[r2SCAN] Ga10Lu5O24Sc (space group I4122): ionisation energy of a hydrogen-like donor = 28.53 meV, a_B* of a hydrogen-like donor = 17.3 Å, static dielectric constant for point-charge screening = 14.5
[r2SCAN+rVV10] Ba2Br2CdO2 (space group C2/m): ionisation energy of a hydrogen-like donor = 90.69 meV, a_B* of a hydrogen-like donor = 8.8 Å, static dielectric constant for point-charge screening = 9.7
[r2SCAN] AlB4NO6 (space group P63mc): ionisation energy of a hydrogen-like donor = 280.13 meV, a_B* of a hydrogen-like donor = 4.1 Å, static dielectric constant for point-charge screening = 6.5
[PBEsol] NaRaAl4O6N (space group P63mc): ionisation energy of a hydrogen-like donor = 52.83 meV, a_B* of a hydrogen-like donor = 12.5 Å, static dielectric constant for point-charge screening = 11.3
[r2SCAN] Ca4CdO5 (space group I4/m): ionisation energy of a hydrogen-like donor = 36.65 meV, a_B* of a hydrogen-like donor = 13.2 Å, static dielectric constant for point-charge screening = 14.6
[r2SCAN] Ge2Li6O9Sn (space group C2): ionisation energy of a hydrogen-like donor = 48.31 meV, static dielectric constant for point-charge screening = 14.3
[r2SCAN] cubic spinel cadmium indate: ionisation energy of a hydrogen-like donor = 29.67 meV, a_B* of a hydrogen-like donor = 23.4 Å, static dielectric constant for point-charge screening = 10.3
[r2SCAN] LuNaO2 (space group Fd-3m): ionisation energy of a hydrogen-like donor = 50.91 meV, a_B* of a hydrogen-like donor = 10.3 Å, static dielectric constant for point-charge screening = 13.7
[r2SCAN] monoclinic indium tantalate: ionisation energy of a hydrogen-like donor = 86.59 meV, a_B* of a hydrogen-like donor = 4.9 Å, static dielectric constant for point-charge screening = 16.8
[r2SCAN] AlGa15H16O32 (space group P2): ionisation energy of a hydrogen-like donor = 29.65 meV, a_B* of a hydrogen-like donor = 17.7 Å, static dielectric constant for point-charge screening = 13.7
[r2SCAN] O36Sn13Zr5 (space group P-1): ionisation energy of a hydrogen-like donor = 27.57 meV, a_B* of a hydrogen-like donor = 17.1 Å, static dielectric constant for point-charge screening = 15.1
[r2SCAN] AlGaO3 (space group R3c): ionisation energy of a hydrogen-like donor = 43.58 meV, a_B* of a hydrogen-like donor = 13.7 Å, static dielectric constant for point-charge screening = 11.9
[r2SCAN] Ga15Li15Mg2O32 (space group R-3m): ionisation energy of a hydrogen-like donor = 34.00 meV, a_B* of a hydrogen-like donor = 13.7 Å, static dielectric constant for point-charge screening = 15.2
[r2SCAN] Ba3Si6O12N2 (space group P-3): ionisation energy of a hydrogen-like donor = 124.16 meV, a_B* of a hydrogen-like donor = 6.5 Å, static dielectric constant for point-charge screening = 9.7
[r2SCAN] KO3RbSn (space group C2/c): ionisation energy of a hydrogen-like donor = 97.82 meV, a_B* of a hydrogen-like donor = 7.9 Å, static dielectric constant for point-charge screening = 10.4
[r2SCAN] α-sodium metaaluminate (space group R-3m): ionisation energy of a hydrogen-like donor = 128.93 meV, a_B* of a hydrogen-like donor = 7.3 Å, static dielectric constant for point-charge screening = 7.8
[r2SCAN] Ga7Li7Mg2O16 (space group P2/m): ionisation energy of a hydrogen-like donor = 36.86 meV, a_B* of a hydrogen-like donor = 13.2 Å, static dielectric constant for point-charge screening = 14.6
[r2SCAN+rVV10] BiCdClO2 (space group P21/m): ionisation energy of a hydrogen-like donor = 70.05 meV, a_B* of a hydrogen-like donor = 7.6 Å, static dielectric constant for point-charge screening = 14.0
[r2SCAN+rVV10] BaInLuO4 (space group Pnma): ionisation energy of a hydrogen-like donor = 28.66 meV, a_B* of a hydrogen-like donor = 16.5 Å, static dielectric constant for point-charge screening = 15.1
[r2SCAN] NaLi4H5 (space group I4/m): ionisation energy of a hydrogen-like donor = 24.63 meV, a_B* of a hydrogen-like donor = 14.1 Å, static dielectric constant for point-charge screening = 20.1
[r2SCAN] Cl2MgO2Sr2 (space group I4/mmm): ionisation energy of a hydrogen-like donor = 121.90 meV, a_B* of a hydrogen-like donor = 6.5 Å, static dielectric constant for point-charge screening = 9.6
[r2SCAN] Na2Cd(CO3)2 (space group R-3): ionisation energy of a hydrogen-like donor = 255.50 meV, a_B* of a hydrogen-like donor = 4.2 Å, static dielectric constant for point-charge screening = 7.6
[r2SCAN] Ga4Zr2SnO12 (space group C2/m): ionisation energy of a hydrogen-like donor = 33.97 meV, a_B* of a hydrogen-like donor = 14.9 Å, static dielectric constant for point-charge screening = 14.1
[r2SCAN] Ba2ClInO3 (space group P4/nmm): ionisation energy of a hydrogen-like donor = 24.73 meV, a_B* of a hydrogen-like donor = 15.6 Å, static dielectric constant for point-charge screening = 18.7